Simulation summary

Formula & System & Functional & Remark & Long-range migration enthalpy E$_{m}$ from the ground-state site, q = +1 [eV] \\
\hline
interstitial H in amorphous In-W oxide (In:W = 5:1) & mean over samples & HISS & a learned potential made the glass; the activation energy is too high, to judge by measurements on In-Ga-Zn oxides & 1.50 \\